DFT results

According to PBE, a (1 1 0)-oriented chalcopyrite copper indium diselenide surface (8.2 Å thin film) (remark: doubtful: it includes the strain energy of another functional's geometry) has an E$_{surf}$ of 0.40 J/m2.

According to PBE, monoclinic WMoC (P2$_{1}$/c, No. 14) has a density of states N(E) averaged over approximately E$_{F}$ ± 0.4 eV of 0.535 states/eV per atom, an arithmetic mean of the Voigt and Reuss shear moduli of 162.0 GPa, a modulus of elasticity (Hill average) of 414.6 GPa, an isotropic Poisson ratio (VRH) of 0.280, a v$_{L}$ (polycrystal) of 6.424 km/s and a S-wave velocity of the polycrystalline material of 3.553 km/s.

According to PBE, a (0 0 1)-oriented B20 PtAl surface (P2$_{1}$3, No. 198) (4.9 Å thin film) has a nearest-neighbor distance averaged over all atoms of 2.527 Å, an extent of the slab's atomic coordinates along the surface normal of 3.127 Å and a smallest interatomic separation of 2.506 Å.

According to LDA, a (0 0 1)-oriented monoclinic AgCuF$_{4}$ surface (P2$_{1}$/c, No. 14) (8.0 Å thin film) has a nearest-neighbor distance averaged over all atoms of 1.871 Å, an extent of the slab's atomic coordinates along the surface normal of 6.805 Å and a smallest interatomic separation of 1.816 Å.

According to PBE, InGa2Al3As3P3 (P1) has an orientationally averaged effective hole mass (harmonic average) of 0.217 m₀.

According to PBEsol, Ni2Ga3 (P-3m1) (remark: doubtful: it includes the strain energy of another functional's geometry) has a ΔH$_{f}$ of -0.43 eV/atom.

According to PET-OMAD-S (machine-learned potential), a (0 0 1)-oriented B1 indium nitride surface (14.0 Å thin film) has an E$_{surf}$ of 0.83 J/m2.

At the AM05 level, hexagonal mercury sulfide (HgS) (P6$_{3}$mc, No. 186) shows a calculated E$_{gap}$ (HOMO-LUMO) of 0.000 eV.